First-principles data

ordered PbZr0.5Ti0.5O3 in Pm, monoclinic, neutral vacant oxygen site (next to 2 Zr), 30-atom cell, from the pure elements | MACE-MPA-0 (machine-learned potential) (remark: doubtful: it relaxed to a cell whose proportions differ from the given one's by over 8%) | E_form: 5.34 eV
ordered Zn0.5Cd0.5Al2O4 in F-43m, cubic, neutral vacant aluminum site, 28-atom cell, from the pure elements | GGA-PBE | E_form: 10.95 eV